Computed values

With DD-PBE0 on HSE06 geometries, we obtain for Hf on In's site next to Zn on Ga's site in InGaZnO4 (P2/m) (Ga and Zn ordered in rows, charge +1, spin 1/2, on the In site with 6 O at a mean 2.19 Å, about Cs symmetry, nucleus: Zn with 5 O at 1.96 to 2.20 Å, 2.05 Å from the atom with the most spin, mean of 2 alike) (remark: the isotropic part lacks core polarization) an isotropic hyperfine coupling constant of ⁶⁷Zn of -11.5 MHz and a b(⁶⁷Zn) (hyperfine convention A∥ = a + 2b) of -0.54 MHz. With PBEsol on HSE06 geometries, we obtain for the nitrogen–lithium complex (N_O–Li_i) in monoclinic HfO2 (charge -1, spin 1/2, on the O site with 4 Hf at a mean 2.20 Å, about C1 symmetry, nucleus: Hf with 7 O at 2.11 to 2.26 Å and 1 Li at 2.80 Å, with the most spin) (remark: this charge is never the stable one) a site spin magnetisation (Voronoi-cell integration) of 0.189 electrons. Calculations on antipolar orthorhombic (Pbca) ZrO2 with Ca on 6.25% of the cation sites and Ta on 12.5% of the cation sites (stress-free, one quasi-random Zr26Ta4Ca2O64 cell) with DFT (LDA) (remark: not checked against measurements) yield a relative energy with respect to the ferroelectric Pca2_1 phase of -10.2 meV per formula unit. Calculations on CH3OH* → CH3* + OH* on Al-terminated Ni2Al3(10-11) with rev-vdW-DF2 (remark: not checked against measurements) yield a reaction energy with each species adsorbed separately of -2.25 eV. With LAK on r²SCAN geometries, we obtain for an O atom (bonded to 3 In; 3.56 Å from the defect) at interstitial H (charge -1; as a hydroxyl; nearest metals Zn at 2.5 Å, Zn at 2.6 Å, Zn at 2.6 Å, Zn at 2.6 Å and In at 2.7 Å) in amorphous mixed oxide of indium, gallium and zinc in the atomic proportions 1:1:2 (remark: such values missed their lab check; a learned potential made the glass; it may ionize in a larger cell; metals trap two of the electrons, and in HSE06 such forms are almost never as stable as charge +1; includes a lasting rearrangement of the glass) an electric quadrupole coupling constant C_Q of the O-17 nucleus of 4.37 MHz. Calculations on the reaction CH3CH(CH3)OH* → CH3CH(CH2)OH* + H* on Ir(111) precovered with 1.9 hfac per nm² (1.61 nm² cell, hfac: hexafluoroacetylacetonate) with r²SCAN+rVV10//rev-vdW-DF2 (remark: the same calculation in rev-vdW-DF2 missed its lab check on clean surfaces' barriers; any barrier to entering the layer is left out) yield a transition-state energy relative to the gas-phase reactant of -0.79 eV. Calculations on a C atom (bonded to 3 H and N; 2.6 Å above the adsorbate-free surface's top heavy atom; one of 5 alike) of intact adsorbed HfCp(NMe2)3 on adsorbate-free β-Ga2O3(010) (θ = 0.73 nm⁻²) with r²SCAN ΔSCF on r²SCAN+rVV10 geometries (remark: its lab check passed, but had no case like this; the surface is metastable, as it has a lower form; partly dissociated, with a bond stretched by over 18%; a bond of the surface opens) yield an EB(C 1s) (adsorbate-free surface E_vac = 0, calibrated to one experimental line) of 291.36 eV. Calculations on the band of the antisymmetric La-O stretch of OH bonded to La (one mode per cell) at the reacting site before the step La-O-H* + Hf(NMe2)4 → La-O-Hf(NMe2)3* + HNMe2 (earlier: LaCp3 binds at O-H and loses Cp as CpH, then H2O replaces the grafted group's Cp with OH, releasing CpH (twice)) on α-cristobalite SiO2(101) with a single-silanol density of 4.9 nm⁻² (cell area 1.6 nm²) with r²SCAN+rVV10 (remark: not checked against measurements; other bonds also changed, which the equation doesn't show; less sure, as it couples to atoms that were held) yield an integrated IR absorption intensity per cell, polarised along the surface normal of 3.5 km/mol. Calculations on the reaction 1/2 H2(g) → H(surface) on H-covered Mo(100) at a coverage of 5.1 H atoms/nm², starting from the clean surface (0.79 nm² surface cell) with rev-vdW-DF2//r²SCAN+rVV10 (remark: r2SCAN+rVV10 missed its lab check; a rebuilt layer, which a real surface needn't reach; r2SCAN+rVV10's magnetism here may be an artefact) yield an average ΔE of reaction over the coverage range from zero to the present coverage of -0.66 eV and an average reaction energy from 2.5 per nm² to this coverage of -0.58 eV. With r²SCAN+rVV10, we obtain for polar orthorhombic (Pca21) HfO2 with Tm on 12.5% of the cation sites and compensating vacancies on 3.12% of the O sites (zero stress, single Hf28Tm4O62 SQS cell, homogeneous polarization switching with polar and spacer layers interchanged) an anion switching displacement relative to the cations (mean) of 0.489 angstrom and an effective charge of an anion over its travel of -1.96 e. Calculations on the etch step (*N)2(*NH)SiF + HCl(g) → (*N)(*NH)SiClF + *NH (HCl breaking the Si-N back bond (to *N)) on F/NH-terminated β-Si3N4(0001) (6.0 F/nm², 6.0 NH/nm²) (1.50 nm² surface cell) with HSE06-D3(BJ)//r²SCAN+rVV10 (remark: r2SCAN+rVV10 missed its lab check on barriers; a higher saddle may lie on the way; the saddle covers only a later part of the step) yield a reaction barrier measured from the adsorbed initial state of 1.74 eV, a ΔETS vs. isolated reactants of 1.46 eV and an overall activation barrier ΔE‡ (largest uphill difference between any state and a subsequent one) of 1.74 eV. Calculations on lead substituting for aluminum in Al7ScN8 (Cm) (ordered alloy, Wyckoff position 2a, coordinated by 4 N at an average distance of 1.91 Å) with DD-RSH-CAM yield a shortest Pb–N bond length, q = -2 of 2.42 angstrom, a distance of the Pb atom from the lattice site, charge -2 of 0.25 angstrom, a shortest Pb–N bond length, q = -3 of 2.48 angstrom and a distance of the Pb atom from the lattice site, charge -3 of 0.39 angstrom. With LAK on r²SCAN geometries, we obtain for an O atom (bonded to 3 In and 1 Ga; 3.38 Å from the defect) at an O vacancy (charge +2; the missing O was bonded to 4 In; nearest metals In at 2.1 Å, In at 2.2 Å, In at 2.4 Å, In at 2.7 Å and In at 3.2 Å) in indium gallium oxide (amorphous, 2 In per 1 Ga) (remark: such values missed their lab check; a learned potential made the glass) an electric quadrupole coupling constant C_Q of the O-17 nucleus of -1.60 MHz. With HISS, we obtain for W on Hf's site next to interstitial H in HfZrO4 (Pc) (net spin 1 μB at charge 0 and 2 μB at charge -1, in a metastable form at charge -1) (remark: such values missed their lab check) a Franck–Condon shift dFC in charge state 0, from the geometry of charge state -1 of 1.64 eV and a Franck–Condon shift dFC in charge state -1, from the geometry of charge state 0 of 1.74 eV. Calculations on a Zn atom (bonded to 4 O; 2.78 Å from the defect) at an O vacancy holding two H (charge +2; as one H on metal and a hydroxyl; the missing O was bonded to 2 In and 1 Zn; nearest metals In at 1.8 Å, Zn at 2.5 Å, Zn at 2.7 Å, In at 2.8 Å and Zn at 3.2 Å) in amorphous mixed oxide of indium, gallium and zinc in the atomic proportions 2:1:2 with DFT-r2SCAN (remark: such values missed their lab check; a learned potential made the glass; the structure isn't a minimum in HSE06; includes a lasting rearrangement of the glass; the sign means little, as η is near 1) yield a ⁶⁷Zn C_Q of 12.2 MHz and a ηQ of 0.99. With r²SCAN ΔSCF on HSE06 geometries, we obtain for an O atom (bonded to 1 Al at 1.74 Å, 1 Zn at 1.97 Å and 1 In at 2.18 Å; 3.1 Å from the defect's centre; 2.0 Å into the amorphous InGa3Zn2O8 from the interface) at an O vacancy with added S (charge 0; 0.6 Å into the amorphous Al2O3 from the interface) in a stack of amorphous Al2O3/amorphous InGa3Zn2O8 heterostructure (remark: atoms' shifts narrowly missed their lab check; one small model of the interface; includes a wider rearrangement of the stack) a ΔEB(O 1s) referenced to the average line position inside the a-InGa3Zn2O8 layer without the defect of -0.33 eV. Calculations on an O atom (bonded to 1 Ga and 3 Zn; 2.64 Å from the defect) at interstitial H (charge -1; as a hydroxyl; nearest metals Zn at 2.4 Å, Zn at 2.4 Å, Zn at 2.4 Å, Ga at 2.6 Å and In at 2.7 Å) in amorphous In-Ga-Zn oxide (In:Ga:Zn = 1:3:2) with LAK on r²SCAN geometries (remark: such values missed their lab check; a learned potential made the glass; metals trap two of the electrons, and in HSE06 such forms are almost never as stable as charge +1; includes a lasting rearrangement of the glass) yield an electric quadrupole coupling constant C_Q of the O-17 nucleus of -1.06 MHz. Calculations on the reaction La-O + CH3OH → La-OCH3 + H-O of one molecule with one La-O bond in vitreous La2O3 (at one 2.37 Å bond picked for a low transition state, with the attacked La bonded to 5 O, and the leaving O to 4 La at angles of 103°, 112° and 139° to the bond, in the product) with r²SCAN+rVV10 (remark: a learned potential made the glass; other bonds change too; the molecule falls apart with no barrier; the attacked bond doesn't fully break) yield a d(La–O) between the attacked and leaving atoms of 2.55 angstrom, an interatomic distance from the attacked La center to the O of the reacting molecule of 2.71 angstrom, an O–H distance (O from the molecule, H the transferred atom) of 1.56 angstrom and an O(leaving)–H(transferred) distance of 1.02 angstrom. With r²SCAN+rVV10, we obtain for a C atom (in C4F2; bonded to 2 C, and to 3 Ta of the surface) of reacted hexafluorobutadiene (split into 4 × F (on Ta) and C4F2 (on Ta)) on clean Ta(110) (θ = 0.81 nm⁻²) (remark: other products may be lower) a lower end of the C–C bond-length range of 1.42 angstrom, a longest C–C bond of 1.44 angstrom, a smallest r(C–Ta) to a substrate atom of 2.21 angstrom, a longest C–Ta bond length to the surface of 2.31 angstrom and a height above the topmost non-hydrogen atom of the adsorbate-free surface of 1.5 angstrom. With RPBE, we obtain for an ordered alloy with Te substituting for 1 of 8 N atoms in AlN (P6_3mc) (wurtzite-type, uncharged Al8N7Te cell in space group P3m1, [0001] tensile loading with all other stresses relaxed to zero) (remark: the structure may change to another form before the highest stress) a tensile stress (true) at 9.1% extension of 10.5 GPa, a tensile stress (true) at 11.6% extension of 14.4 GPa, a tensile stress (true) at 14.1% extension of 17.6 GPa, a tensile stress (true) at 16.6% extension of 19.8 GPa, a tensile stress (true) at 18.4% extension of 20.3 GPa and a tensile stress (true) at 19.1% extension of 20.2 GPa. Calculations on the reaction AlBr* + 2 F* → Al vacancy + AlF2Br(g) at a top Al atom (originally bonded to 5 F) on α-AlF3(11-20) (1.39 nm² surface cell) with ωB97M-V//r²SCAN+rVV10 (remark: not checked against measurements) yield an E_des(etch product) of 4.04 eV. Calculations on a free-standing 2.98 nm thick (100) film of ZrN (Fm-3m) (13 atomic layers) with DFT-r2SCAN yield a separation of atomic planes 1 and 2 from the top after relaxation of 2.261 angstrom, a separation of atomic planes 2 and 3 from the top after relaxation of 2.296 angstrom and a separation of atomic planes 3 and 4 from the top after relaxation of 2.289 angstrom. Calculations on gold substituting for boron in zincblende BP (F-43m) with DFT-r2SCAN yield a shortest Au–P bond length, q = -1 of 2.21 angstrom and a distance of the Au atom from the lattice site, charge -1 of 0.12 angstrom. With HSE06 on r²SCAN geometries, we obtain for Al_Si substitutional defect at a 90° Shockley partial with Si core in SiC (F-43m) (Burgers vector 1/6⟨112⟩, line along ⟨110⟩, glide plane (111), core structure: glide set, with the double-period reconstruction, one defect per 12.3 Å of line) (remark: not checked against measurements) a stable q (core site, EF − EV = Eg/2) of 1 e, a lowest-formation-energy charge state in the bulk crystal, EF at midgap of -1 e and an ε(+1/-1) − E_VBM,bulk at the core of 1.28 eV.